Relaxed structures from a DFT study of Si on Sb's site at the Al core of the 30° Shockley partial in AlSb (F-43m)

They can include metastable forms and reference structures, such as a clean host or a free molecule. Learned potentials proposed many of the starting structures, and made any amorphous part.

The defect in the dipole's cell (Al288Sb287Si, charge -1), relaxed in r2SCAN:
576
Lattice="23.3494 -21.4254 1.0394 22.1577 21.4254 -0.9375 0 0 17.4789" pbc="T T T"
Sb 13.612 10.254 -0.4
Al 16.155 11.137 -0.263
Al 31.3 11.132 -0.327
Sb 18.732 6.686 -0.211
Sb 26.316 6.666 -0.176
Al 28.837 7.544 -0.23
Al 21.264 7.563 -0.175
Sb 21.232 10.238 -0.19
Sb 28.794 10.22 -0.24
Al 23.759 11.121 -0.184
Sb 16.182 13.817 -0.235
Al 18.722 14.703 -0.157
Al 26.275 14.686 -0.179
Sb 23.876 3.106 -0.091
Al 18.804 4.013 -0.139
Al 26.396 3.992 -0.114
Sb 23.756 13.798 -0.146
Sb 18.788 17.379 -0.064
Sb 26.298 17.363 -0.096
Al 24.003 0.434 0.04
Al 16.574 0.458 0.047
Al 21.326 18.285 -0.037
Sb 14.118 -0.488 0.136
Al 14.141 -3.171 0.3
Al 29.273 -3.111 0.253
Sb 31.912 -7.554 0.421
Sb 34.465 -3.901 0.414
Al 11.685 -6.872 0.502
Al 34.444 -6.601 0.522
Sb 11.711 -4.24 0.508
Sb 9.136 -7.636 0.643
Al 6.643 -3.152 0.773
Al 37.021 -3.033 0.908
Sb 6.696 -0.457 0.932
Al 4.247 0.486 1.045
Sb 44.895 -0.46 1.166
Al 42.393 0.45 1.232
Sb 4.606 3.144 1.32
Sb 37.163 -0.378 1.36
Al 7.173 4.014 1.394
Sb 7.236 6.694 1.495
Al 37.377 4.016 1.639
Sb 37.604 6.695 1.659
Al 9.787 7.554 1.701
Sb 12.44 3.076 1.826
Si 35.077 3.26 1.817
Al 32.609 7.605 1.806
Sb 32.569 10.27 1.833
Al 12.343 11.18 1.76
Sb 14.912 6.686 1.868
Sb 30.108 6.668 1.94
Sb 17.431 10.249 1.935
Sb 10.436 -0.67 1.998
Al 14.969 4.008 1.952
Al 30.181 3.984 2.008
Sb 22.53 6.671 2.018
Al 17.45 7.572 1.96
Al 25.055 7.553 2.008
Sb 25.016 10.227 1.997
Al 19.966 11.132 1.993
Al 27.537 11.109 1.953
Sb 19.978 13.808 2.031
Sb 27.522 13.782 1.988
Al 22.507 14.699 2.049
Sb 32.784 -0.419 2.123
Sb 20.079 3.116 2.069
Sb 27.663 3.107 2.072
Al 22.605 3.998 2.082
Sb 22.558 17.375 2.141
Al 25.082 18.282 2.117
Sb 25.304 -0.458 2.22
Al 20.24 0.447 2.244
Al 27.818 0.436 2.181
Sb 17.732 -0.449 2.292
Al 12.821 0.449 2.253
Sb 20.391 -18.296 2.397
Al 22.908 -17.391 2.359
Sb 22.986 -14.715 2.442
Al 22.986 -6.69 2.449
Sb 22.928 -4.016 2.375
Al 17.877 -3.123 2.404
Al 25.451 -3.128 2.38
Al 17.942 -13.826 2.509
Al 25.512 -13.823 2.452
Sb 17.968 -11.149 2.535
Sb 25.544 -11.144 2.483
Al 20.482 -10.257 2.485
Al 28.076 -10.254 2.53
Sb 20.467 -7.58 2.466
Sb 28.075 -7.576 2.499
Sb 15.376 -4.032 2.5
Sb 30.576 -3.995 2.477
Al 33.103 -3.041 2.528
Al 35.048 0.923 2.538
Al 15.419 -6.71 2.551
Al 30.608 -6.673 2.58
Al 10.399 -3.285 2.62
Sb 33.165 -11.175 2.689
Al 12.935 -10.296 2.677
Sb 12.92 -7.63 2.712
Sb 35.715 -7.549 2.739
Al 7.876 -6.761 2.842
Sb 7.886 -4.094 2.906
Al 38.264 -6.688 2.977
Al 8.162 0.458 3.002
Sb 38.32 -4.011 3.064
Al 40.881 -3.134 3.167
Sb 3.078 -0.46 3.238
Al 0.583 0.459 3.3
Sb 41.135 -0.466 3.393
Al 38.633 0.418 3.491
Sb 8.5 3.085 3.563
Sb 38.771 3.114 3.729
Al 33.981 4.113 3.832
Al 36.355 7.597 3.848
Al 11.077 3.915 3.943
Sb 11.074 6.619 3.916
Sb 33.834 6.77 3.989
Al 13.61 7.559 4.029
Sb 13.612 10.253 3.97
Al 31.315 11.13 4.037
Al 28.846 7.557 4.124
Sb 28.801 10.233 4.127
Al 16.152 11.144 4.108
Sb 16.172 13.827 4.138
Sb 16.257 3.115 4.178
Sb 31.482 3.122 4.167
Al 18.794 4.002 4.235
Al 26.397 3.994 4.249
Sb 18.726 6.678 4.16
Sb 26.326 6.669 4.189
Al 21.259 7.56 4.196
Sb 21.233 10.237 4.179
Al 23.76 11.124 4.185
Sb 23.767 13.802 4.222
Al 18.713 14.705 4.218
Al 26.29 14.694 4.19
Al 31.534 0.431 4.317
Sb 23.881 3.109 4.276
Sb 18.768 17.381 4.316
Sb 26.341 17.376 4.27
Al 21.304 18.284 4.338
Sb 21.538 -0.453 4.417
Sb 29.033 -0.454 4.408
Al 24.044 0.438 4.396
Al 16.409 0.45 4.445
Sb 24.159 -18.288 4.538
Al 19.114 -17.405 4.593
Al 26.694 -17.384 4.552
Sb 26.777 -14.708 4.641
Al 21.719 -13.826 4.634
Sb 24.258 -7.579 4.642
Sb 19.15 -4.02 4.585
Sb 26.734 -4.019 4.587
Al 21.661 -3.125 4.551
Al 29.262 -3.114 4.626
Sb 13.879 -0.469 4.563
Sb 19.205 -14.723 4.673
Al 29.316 -13.82 4.709
Sb 21.746 -11.147 4.666
Sb 29.358 -11.138 4.728
Al 16.713 -10.261 4.73
Al 24.269 -10.256 4.663
Sb 16.696 -7.589 4.72
Al 19.206 -6.693 4.653
Al 26.787 -6.692 4.67
Al 14.098 -3.141 4.674
Sb 14.212 -11.169 4.829
Al 31.898 -10.244 4.848
Sb 31.917 -7.551 4.788
Sb 34.485 -3.899 4.776
Al 11.626 -6.7 4.879
Al 34.451 -6.6 4.888
Sb 11.59 -4 4.893
Sb 9.131 -7.624 5.012
Al 6.709 -3.158 5.138
Sb 6.974 -0.473 5.242
Al 35.113 0.751 5.166
Al 37.065 -3.084 5.255
Al 4.444 0.455 5.376
Sb 44.812 -0.459 5.559
Al 42.31 0.452 5.633
Sb 37.413 -0.462 5.701
Sb 4.636 3.129 5.679
Al 7.192 4.005 5.744
Al 37.594 4.068 5.949
Sb 7.247 6.688 5.852
Sb 37.622 6.736 6.019
Sb 35.1 3.256 6.099
Al 9.793 7.554 6.063
Al 12.343 11.182 6.129
Sb 12.399 3.05 6.219
Sb 14.899 6.667 6.242
Al 32.596 7.605 6.19
Sb 32.569 10.27 6.212
Al 14.947 3.983 6.331
Al 30.18 4 6.322
Sb 30.096 6.678 6.307
Al 17.441 7.561 6.329
Sb 17.427 10.241 6.301
Al 27.536 11.104 6.322
Sb 20.086 3.116 6.436
Sb 27.665 3.11 6.436
Sb 22.533 6.671 6.385
Al 25.058 7.552 6.373
Sb 25.016 10.226 6.366
Al 19.964 11.126 6.361
Sb 19.981 13.803 6.395
Sb 27.517 13.776 6.363
Al 22.51 14.698 6.414
Sb 32.977 -0.376 6.461
Al 22.61 3.998 6.45
Sb 22.567 17.375 6.498
Al 25.09 18.286 6.471
Sb 17.761 -0.455 6.593
Sb 25.277 -0.459 6.61
Al 20.262 0.447 6.576
Al 27.781 0.437 6.577
Al 22.894 -17.391 6.731
Sb 20.37 -18.294 6.765
Sb 22.98 -14.714 6.812
Al 25.506 -13.815 6.824
Sb 20.467 -7.575 6.842
Al 22.987 -6.689 6.822
Sb 15.379 -4.039 6.84
Sb 22.927 -4.015 6.751
Sb 30.594 -3.981 6.841
Al 17.879 -3.128 6.758
Al 25.448 -3.128 6.753
Al 12.665 0.43 6.805
Al 17.967 -13.809 6.872
Sb 17.975 -11.135 6.908
Sb 25.544 -11.137 6.852
Al 20.489 -10.25 6.857
Al 28.078 -10.248 6.902
Sb 28.082 -7.568 6.868
Al 15.424 -6.715 6.905
Al 30.618 -6.663 6.947
Al 33.125 -3.021 6.881
Al 12.935 -10.3 7.009
Sb 12.924 -7.636 7.006
Sb 33.167 -11.175 7.056
Sb 35.711 -7.547 7.111
Al 7.87 -6.772 7.221
Al 10.373 -3.281 7.195
Sb 7.864 -4.109 7.313
Al 38.258 -6.687 7.36
Sb 38.303 -4.007 7.464
Sb 3.122 -0.453 7.529
Al 40.863 -3.127 7.551
Al 0.621 0.459 7.613
Al 8.002 0.486 7.558
Sb 10.37 -0.663 7.81
Sb 41.048 -0.452 7.817
Al 38.536 0.478 7.951
Sb 8.461 3.115 7.954
Sb 38.778 3.15 8.136
Al 36.364 7.607 8.224
Al 11.054 3.93 8.325
Al 33.882 4.052 8.33
Sb 11.064 6.629 8.289
Sb 13.611 10.254 8.339
Sb 33.854 6.725 8.355
Al 13.605 7.56 8.399
Al 31.301 11.127 8.407
Sb 16.278 3.115 8.545
Sb 31.401 3.135 8.532
Sb 18.733 6.686 8.528
Al 28.836 7.546 8.5
Sb 21.232 10.238 8.549
Sb 28.794 10.22 8.498
Al 16.155 11.136 8.476
Sb 16.182 13.817 8.503
Al 31.622 0.473 8.605
Sb 23.881 3.106 8.647
Al 18.805 4.013 8.601
Al 26.401 3.993 8.617
Sb 26.317 6.666 8.561
Al 21.265 7.563 8.564
Al 23.759 11.121 8.555
Sb 23.756 13.798 8.593
Al 18.722 14.702 8.582
Al 26.275 14.686 8.561
Sb 26.298 17.363 8.644
Sb 29.107 -0.446 8.743
Sb 18.789 17.378 8.674
Al 21.327 18.284 8.702
Sb 21.492 -0.451 8.798
Al 24.007 0.434 8.778
Al 16.573 0.458 8.787
Sb 24.169 -18.289 8.896
Al 26.705 -17.388 8.907
Al 21.647 -3.123 8.922
Sb 14.118 -0.488 8.876
Al 19.135 -17.397 8.976
Sb 19.207 -14.717 9.046
Sb 26.781 -14.711 9
Al 21.723 -13.823 9.007
Sb 21.751 -11.145 9.037
Al 24.274 -10.253 9.035
Sb 24.265 -7.576 9.012
Al 19.193 -6.69 9.025
Al 26.793 -6.687 9.038
Sb 19.133 -4.014 8.957
Sb 26.744 -4.012 8.954
Al 14.141 -3.171 9.039
Al 29.275 -3.111 8.989
Al 29.322 -13.832 9.071
Sb 29.358 -11.147 9.095
Al 16.705 -10.259 9.101
Sb 16.679 -7.584 9.093
Sb 14.19 -11.144 9.198
Al 31.897 -10.25 9.216
Sb 31.911 -7.556 9.159
Al 11.686 -6.873 9.241
Sb 11.711 -4.241 9.248
Sb 34.463 -3.902 9.15
Al 34.444 -6.604 9.261
Sb 9.137 -7.64 9.382
Al 6.644 -3.153 9.513
Al 37.024 -3.057 9.647
Sb 6.696 -0.458 9.672
Al 4.247 0.486 9.783
Sb 44.896 -0.46 9.904
Al 42.393 0.448 9.967
Sb 37.19 -0.4 10.103
Sb 4.604 3.144 10.06
Al 7.172 4.014 10.134
Sb 7.235 6.694 10.234
Al 37.576 4.073 10.36
Sb 37.616 6.737 10.398
Al 9.787 7.553 10.44
Al 32.595 7.609 10.548
Al 12.343 11.179 10.499
Sb 12.44 3.075 10.565
Sb 35.067 3.263 10.553
Sb 14.912 6.685 10.607
Sb 32.569 10.272 10.574
Sb 10.436 -0.671 10.738
Al 14.969 4.008 10.692
Al 30.172 3.996 10.744
Sb 30.099 6.674 10.68
Al 17.45 7.571 10.699
Al 25.056 7.552 10.748
Sb 17.43 10.249 10.675
Sb 25.017 10.227 10.736
Al 19.966 11.131 10.732
Al 27.537 11.108 10.692
Sb 27.523 13.781 10.727
Sb 20.082 3.116 10.808
Sb 27.662 3.107 10.81
Al 22.609 3.998 10.821
Sb 22.531 6.671 10.757
Sb 19.978 13.808 10.77
Al 22.507 14.699 10.789
Sb 32.744 -0.448 10.859
Al 27.822 0.435 10.919
Sb 22.559 17.375 10.881
Al 25.082 18.282 10.856
Sb 25.307 -0.457 10.958
Sb 17.732 -0.449 11.031
Al 12.82 0.448 10.993
Al 20.241 0.447 10.983
Sb 20.395 -18.297 11.136
Al 22.913 -17.392 11.098
Sb 22.93 -4.014 11.114
Al 17.877 -3.123 11.143
Al 25.453 -3.127 11.119
Sb 22.987 -14.715 11.182
Al 17.967 -13.811 11.247
Al 25.513 -13.824 11.192
Sb 25.544 -11.146 11.222
Al 20.489 -10.251 11.224
Sb 20.469 -7.576 11.206
Sb 28.072 -7.58 11.239
Al 22.989 -6.688 11.188
Sb 15.376 -4.033 11.239
Sb 30.567 -4.006 11.218
Sb 17.974 -11.138 11.274
Al 28.076 -10.257 11.269
Al 15.419 -6.71 11.291
Al 30.605 -6.682 11.319
Al 33.095 -3.069 11.27
Sb 33.165 -11.176 11.428
Al 12.937 -10.297 11.417
Al 10.399 -3.286 11.36
Al 35.057 0.726 11.368
Sb 12.921 -7.631 11.451
Sb 35.715 -7.55 11.478
Al 7.877 -6.764 11.582
Sb 7.886 -4.097 11.645
Al 38.265 -6.694 11.718
Al 8.161 0.458 11.741
Sb 38.323 -4.017 11.807
Al 40.885 -3.139 11.908
Sb 3.078 -0.46 11.976
Al 0.584 0.458 12.039
Sb 41.149 -0.472 12.136
Al 38.649 0.402 12.241
Sb 8.499 3.085 12.302
Sb 38.796 3.101 12.498
Al 36.368 7.598 12.611
Al 11.077 3.914 12.682
Sb 11.074 6.619 12.655
Sb 33.829 6.809 12.743
Sb 13.611 10.253 12.71
Al 33.883 4.167 12.773
Al 13.609 7.558 12.768
Al 16.152 11.142 12.848
Al 31.316 11.127 12.783
Sb 16.258 3.114 12.917
Sb 31.432 3.107 12.921
Sb 18.726 6.677 12.899
Sb 26.325 6.669 12.93
Al 21.26 7.56 12.935
Al 28.843 7.559 12.873
Sb 21.233 10.236 12.918
Sb 28.801 10.233 12.868
Al 23.76 11.124 12.925
Sb 16.172 13.825 12.88
Al 26.29 14.694 12.929
Sb 23.884 3.109 13.016
Al 18.795 4.002 12.974
Al 26.401 3.994 12.994
Sb 23.767 13.802 12.961
Al 18.713 14.703 12.958
Sb 26.341 17.375 13.01
Al 24.044 0.438 13.135
Al 31.529 0.412 13.074
Sb 18.769 17.379 13.058
Al 21.305 18.283 13.079
Sb 21.538 -0.453 13.156
Sb 29.025 -0.458 13.152
Al 16.409 0.45 13.184
Sb 24.157 -18.289 13.28
Al 19.137 -17.404 13.34
Al 26.694 -17.385 13.293
Sb 19.15 -4.02 13.325
Sb 26.731 -4.021 13.327
Al 21.661 -3.125 13.291
Sb 13.879 -0.47 13.302
Sb 19.207 -14.722 13.417
Sb 26.776 -14.708 13.381
Al 21.722 -13.826 13.376
Al 29.316 -13.822 13.449
Sb 21.746 -11.147 13.407
Al 24.27 -10.256 13.403
Sb 24.257 -7.58 13.382
Al 19.206 -6.693 13.393
Al 26.786 -6.695 13.41
Al 14.098 -3.141 13.414
Al 29.258 -3.119 13.369
Sb 29.357 -11.139 13.468
Al 16.716 -10.261 13.472
Sb 16.696 -7.589 13.46
Sb 31.916 -7.553 13.529
Sb 34.483 -3.902 13.519
Sb 14.212 -11.168 13.571
Al 31.898 -10.247 13.588
Al 11.626 -6.702 13.619
Al 34.451 -6.604 13.628
Sb 11.591 -4.002 13.632
Sb 9.131 -7.627 13.753
Al 6.709 -3.158 13.876
Al 37.067 -3.089 13.998
Sb 6.974 -0.473 13.981
Al 35.122 0.738 13.985
Al 4.444 0.455 14.115
Sb 44.817 -0.459 14.3
Al 42.317 0.452 14.379
Sb 4.636 3.128 14.419
Sb 37.433 -0.469 14.457
Al 7.192 4.005 14.483
Sb 7.246 6.688 14.591
Al 37.594 4.059 14.715
Sb 37.62 6.729 14.777
Al 9.793 7.553 14.803
Sb 35.101 3.238 14.923
Al 12.343 11.182 14.869
Sb 12.399 3.05 14.958
Sb 14.899 6.667 14.981
Al 32.597 7.603 14.972
Sb 17.427 10.24 15.041
Sb 32.569 10.268 14.961
Al 14.947 3.983 15.07
Al 30.177 3.999 15.104
Sb 22.533 6.671 15.125
Sb 30.095 6.676 15.052
Al 17.441 7.561 15.069
Al 25.057 7.551 15.115
Sb 25.015 10.225 15.105
Al 19.964 11.125 15.1
Al 27.536 11.104 15.065
Sb 19.981 13.802 15.136
Sb 27.517 13.776 15.103
Sb 32.965 -0.384 15.22
Sb 20.086 3.116 15.175
Sb 27.661 3.109 15.186
Al 22.61 3.998 15.19
Al 22.51 14.697 15.153
Sb 22.567 17.375 15.239
Al 25.09 18.286 15.211
Sb 17.761 -0.456 15.333
Al 20.262 0.446 15.315
Al 27.776 0.436 15.324
Sb 25.273 -0.461 15.35
Sb 20.369 -18.294 15.521
Al 22.893 -17.391 15.476
Sb 22.925 -4.017 15.491
Al 17.879 -3.128 15.498
Al 25.446 -3.13 15.494
Al 12.665 0.43 15.545
Sb 22.98 -14.714 15.554
Al 17.965 -13.813 15.619
Al 25.506 -13.816 15.564
Sb 25.544 -11.138 15.592
Al 20.487 -10.252 15.598
Al 28.077 -10.249 15.642
Sb 20.466 -7.578 15.583
Sb 28.081 -7.57 15.609
Al 15.424 -6.716 15.646
Al 22.985 -6.691 15.562
Sb 15.379 -4.04 15.58
Sb 30.591 -3.984 15.583
Al 33.124 -3.031 15.629
Sb 17.973 -11.139 15.65
Sb 12.923 -7.637 15.746
Al 30.617 -6.665 15.687
Sb 33.167 -11.176 15.796
Al 12.935 -10.301 15.756
Sb 35.711 -7.548 15.852
Al 10.373 -3.281 15.934
Al 7.87 -6.771 15.961
Al 38.258 -6.686 16.101
Sb 7.863 -4.109 16.052
Sb 38.302 -4.007 16.21
Al 40.861 -3.126 16.292
Sb 3.123 -0.453 16.269
Al 8.002 0.486 16.297
Al 0.622 0.459 16.356
Sb 10.37 -0.662 16.549
Sb 41.053 -0.452 16.558
Al 38.545 0.486 16.714
Sb 8.461 3.116 16.693
Sb 38.748 3.156 16.919
Sb 11.065 6.629 17.028
Al 36.35 7.6 16.986
Al 11.054 3.93 17.064
Sb 33.859 6.675 17.107
Al 13.605 7.561 17.138
Sb 16.278 3.115 17.284
Sb 31.434 3.14 17.288
Al 33.971 3.978 17.271
Al 31.613 0.479 17.372
Sb 21.49 -0.453 17.538
Sb 29.102 -0.448 17.485
Sb 24.169 -18.289 17.638
Al 26.705 -17.387 17.648
Al 19.106 -17.401 17.727
Sb 26.781 -14.711 17.74
Al 21.718 -13.826 17.749
Sb 19.132 -4.016 17.697
Sb 26.743 -4.013 17.695
Al 21.646 -3.124 17.662
Sb 19.203 -14.721 17.792
Al 29.322 -13.832 17.811
Sb 21.749 -11.147 17.778
Sb 29.358 -11.146 17.835
Al 16.701 -10.262 17.844
Al 24.271 -10.254 17.775
Sb 16.678 -7.586 17.834
Sb 24.263 -7.578 17.752
Al 19.192 -6.692 17.765
Al 26.792 -6.688 17.778
Sb 14.188 -11.149 17.94
Al 31.897 -10.249 17.956
